Calculated properties

Crystal & Symmetry & Case & Theory & Remark & Result & measured \\
\hline
MoReS$_{6}$ & P4/m & at 8 GPa & GGA-PBEsol & - & DOS within ~0.2 eV of E$_{F}$ 0.340 states/eV per atom & - \\
AuSbSSe & Amm2 & - & GGA-PBE & - & DOS within ~0.2 eV of E$_{F}$ 0.237 states/eV per atom; ⟨v$_{F}$⟩ 8.141 10⁵ m/s & - \\
Ga4C & P-43m & - & SCAN & - & DOS within ~0.2 eV of E$_{F}$ 0.303 states/eV per atom & - \\
Ti$_{3}$Nb$_{2}$N$_{5}$ & Immm & +1% biaxial strain in the (001) plane & GGA-PBEsol & - & DOS within ~0.2 eV of E$_{F}$ 0.454 states/eV per atom; average in-plane stress (tensile positive) 5.490 GPa & - \\
antiperovskite MgCNi$_{3}$ & - & - & GGA-PBEsol & - & DOS within ~0.2 eV of E$_{F}$ 0.855 states/eV per atom & - \\
vanadium disulfide (VS$_{2}$) & - & 2D sheet & GGA-PBE & doubtful & DOS within ~0.2 eV of E$_{F}$ 0.673 states/eV per atom; largest atomic spin magnetic moment 0.263 μB & - \\
Zr2TiVSi4 & Pmmm & at 2.5 GPa & GGA-PBE & - & DOS within ~0.2 eV of E$_{F}$ 0.534 states/eV per atom & - \\
PbTaNb2O6 & Amm2 & - & GGA-PBE & - & DOS within ~0.2 eV of E$_{F}$ 0.260 states/eV per atom & - \\
Sr2SnNbO6 & Pmm2 & - & PW91 & - & DOS within ~0.2 eV of E$_{F}$ 0.142 states/eV per atom & - \\
TaRuCo$_{2}$ & P4/mmm & - & LDA (VWN) & - & DOS within ~0.2 eV of E$_{F}$ 1.090 states/eV per atom; ⟨v$_{F}$⟩ 3.126 10⁵ m/s & - \\
Co$_{2}$Ni$_{2}$SnGe & P3m1 & at 5 GPa & LDA & - & DOS within ~0.2 eV of E$_{F}$ 0.852 states/eV per atom & - \\
CuCdS$_{2}$ & P$\bar{4}$m2 & at 4 GPa & r²SCAN+D3(BJ) & - & DOS within ~0.2 eV of E$_{F}$ 0.728 states/eV per atom; ⟨v$_{F}$⟩ 3.167 10⁵ m/s & - \\
NbWSe$_{4}$ & P$\bar{6}$m2 & on the lattice of NbWS4 & PBE+D3(BJ) & - & DOS within ~0.2 eV of E$_{F}$ 0.453 states/eV per atom & - \\
cadmium oxide (CdO) & Fm$\bar{3}$m & - & LDA & doubtful & DOS within ~0.2 eV of E$_{F}$ 0.044 states/eV per atom & - \\
HfZrTi$_{2}$N$_{4}$ & Cmmm & +4.5% biaxial strain in the (001) plane & TPSS & - & DOS within ~0.2 eV of E$_{F}$ 0.460 states/eV per atom & - \\
GeSi$_{2}$C$_{2}$Sn & Imm2 & - & GGA-PBE & - & DOS within ~0.2 eV of E$_{F}$ 0.256 states/eV per atom & - \\
bct Sn & I4/mmm & -3.6% uniaxial strain along [100] & AM05 & - & DOS within ~0.2 eV of E$_{F}$ 0.530 states/eV per atom; ⟨v$_{F}$⟩ 15.40 10⁵ m/s; applied uniaxial stress (σ > 0 for tension) -0.713 GPa & - \\
RuCoNiSi6 & I4mm & at 1.5 GPa & rVV10 & - & DOS within ~0.2 eV of E$_{F}$ 0.384 states/eV per atom & - \\
AuGaOS & P3m1 & on the lattice of AgGaOS & GGA-PBEsol & - & DOS within ~0.2 eV of E$_{F}$ 0.483 states/eV per atom & - \\
BaCaMn$_{2}$O$_{6}$ & P4/mmm & +1.5% biaxial strain in the (001) plane, other dimensions held & GGA-PBE & not the ground state; doubtful & DOS within ~0.2 eV of E$_{F}$ 0.312 states/eV per atom; spin polarisation near the Fermi level 88.08 % & - \\
Ba$_{2}$Sb & I4/mmm & - & GGA-PBE & - & DOS within ~0.2 eV of E$_{F}$ 0.664 states/eV per atom & - \\
TaVS$_{5}$ & I4mm & at 1 GPa & PW91 & - & DOS within ~0.2 eV of E$_{F}$ 0.584 states/eV per atom & - \\
CuSiN₂ & P6̄m2 & - & optB86b-vdW & - & DOS within ~0.2 eV of E$_{F}$ 0.266 states/eV per atom; ⟨v$_{F}$⟩ 5.615 10⁵ m/s & - \\
TiReFeIr & P4mm & on the lattice of TiReFeCo & GGA-PBEsol & - & DOS within ~0.2 eV of E$_{F}$ 0.902 states/eV per atom; ⟨v$_{F}$⟩ 2.647 10⁵ m/s; spin polarisation near the Fermi level -18.66 %; largest atomic spin magnetic moment 1.450 μB & - \\
palladium (Pd) & Fm$\bar{3}$m & - & WC & - & DOS within ~0.2 eV of E$_{F}$ 2.146 states/eV per atom; ⟨v$_{F}$⟩ 2.956 10⁵ m/s; Voigt–Reuss–Hill shear modulus 54.52 GPa; Young's modulus E in the Hill approximation 150.1 GPa; single-crystal elastic constant C11 242.0 GPa; single-crystal elastic constant C12 182.7 GPa & shear modulus = 48 GPa (polycrystal, 298 K), Young's modulus = 124 GPa (fcc), C11 = 227.1 GPa (fcc, 298 K), C12 = 173.5 GPa (single crystal) \\
TaNbN$_{2}$ & P$\bar{6}$m2 & - & PBEsol+SOC & - & DOS within ~0.2 eV of E$_{F}$ 0.072 states/eV per atom & - \\
face-centered cubic gold & - & - & GGA-PBEsol & - & DOS within ~0.2 eV of E$_{F}$ 0.285 states/eV per atom; ⟨v$_{F}$⟩ 13.34 10⁵ m/s; Voigt–Reuss–Hill shear modulus 23.66 GPa; Young's modulus E in the Hill approximation 67.92 GPa; single-crystal elastic constant C11 192.6 GPa; single-crystal elastic constant C12 166.1 GPa & shear modulus = 28.2 GPa (polycrystal), Young's modulus = 81 GPa (fcc), C11 = 192.44 GPa (single crystal, 296.5 K), C12 = 157 GPa (fcc) \\
1T-platinum diselenide & P$\bar{3}$m1 & - & rev-vdW-DF2 & - & DOS within ~0.2 eV of E$_{F}$ 0.245 states/eV per atom; ⟨v$_{F}$⟩ 4.366 10⁵ m/s & - \\
Ni$_{6}$GaSn & P$\bar{6}$m2 & +2.4% biaxial strain in the (0001) plane & r²SCAN & doubtful & DOS within ~0.2 eV of E$_{F}$ 0.759 states/eV per atom & - \\
Ga$_{2}$Pb & Fd$\bar{3}$m & - & GGA-PBE & - & DOS within ~0.2 eV of E$_{F}$ 0.444 states/eV per atom & - \\
V$_{3}$Co$_{2}$NiSi$_{3}$ & P3m1 & - & LDA & - & DOS within ~0.2 eV of E$_{F}$ 0.522 states/eV per atom; largest atomic spin magnetic moment 0.000 μB & - \\
TaWSe$_{4}$ & - & 2D sheet, +0.75% biaxial strain in its plane & GGA-PBEsol & - & DOS within ~0.2 eV of E$_{F}$ 0.535 states/eV per atom; strain-induced change in total energy 1.217 meV atom⁻¹; mean normal membrane stress (tension positive) 0.973 N/m & - \\